Calculated properties

When the (110) surface of Al3Ni2Ta in P4/mmm, tetragonal (8.1 Å thick layer) is calculated with DFT-HSE06, the vacuum work function is 4.61 eV.